insertion channel of the gas-phase SiF2 + SiH2I2 reaction leading to SiHF2SiHI2 / ωB97X-D3(BJ) / Hirshfeld charge on the less positive Si at the reaction site in the product: 0.16 e / Hirshfeld charge on the more positive Si at the reaction site in the product: 0.40 e
2H-tungsten diselenide in P6_3/mmc, Nb-N pair (Nb_W–N_Se), 2H polytype, at the measured lattice, charge 0, atom: Nb with 1 N at 2.02 Å and 5 Se at 2.58 to 2.62 Å, part of the defect / r2SCAN meta-GGA / ground-state partial charge on niobium from Bader analysis: 1.60 e